| crystal | case | functional | remark | electronic energy of the quartet relative to the doublet [eV] |
|---|---|---|---|---|
| gaseous Cr(CO)4(PF3)⁺ | doublet, cation of: tetracarbonyl(trifluorophosphine)chromium | PBE0-D3(BJ)//ωB97X-D3(BJ) | a ground state's spin is unsure | 0.04 |